Computed values

Formula  Space group  Method  Result
TiPt5P  No. 123  r2SCAN meta-GGA  volume 15.2 Å³/atom
Ca2PtAuAl4  No. 38  r2SCAN meta-GGA  elastic constant (C11) 121 GPa; elastic constant (C12) 70.0 GPa; elastic constant (C13) 20.9 GPa; elastic constant (C22) 165 GPa; elastic constant (C23) 44.1 GPa; elastic constant (C33) 87.3 GPa
Ba4Se2BrCl  No. 10  r2SCAN+rVV10  wavelength (dip in reflectance) 540 nm; reflectance (dip in reflectance) 1 %
CrCoRuGa  No. 216  r2SCAN meta-GGA  sunlight absorbed by an opaque piece 41 %; daylight through a 10 nm film 13 %; mean interband ε2 from 800 to 2500 nm 41
La2Ti2O5Se2  No. 12  r2SCAN meta-GGA  mean Bader charge (La) 1.96 e; mean Bader charge (Ti) 2.29 e; mean Bader charge (O) -1.22 e; mean Bader charge (Se) -1.18 e
Ti3TcZn2  No. 123  r2SCAN meta-GGA  quadrupole coupling size (Zn) 1.66 MHz; highest NQR line (Zn) 0.448 MHz
Ta2WRu  No. 225  r2SCAN meta-GGA  mean Bader basin volume (Ta) 13.8 Å³; mean Bader basin volume (W) 18.8 Å³; mean Bader basin volume (Ru) 18.4 Å³
MgAl2SnO6  No. 146  r2SCAN shifted to the HSE06 gap  onset of direct absorption at 1 per μm 5.26 eV; calculated onset above band gap 0.10 eV; onset of direct absorption at 10 per μm 5.91 eV; direct absorption at 589 nm 0.00 per μm; efficiency of an ideal solar cell 0.5 μm thick by direct absorption 0.0 %